Within r2SCAN on r2SCAN+rVV10 geometries, a Cl atom (bonded to 3 Ru of the surface) of the adsorbed product of the step MoO2Cl2 → MoO2Cl* + Cl* on Ru(0001) (clean surface) (at a coverage of 0.99/nm²) (remark: the product may have lower forms) is found to have a ground-state q_Bader(Cl) of -0.45 e, a QTAIM charge of Cl in the presence of the core hole, including the hole's charge of -0.01 e and a change in adsorbate Bader electron population from the ground state to the core-hole state (overestimates electron transfer) of 0.63.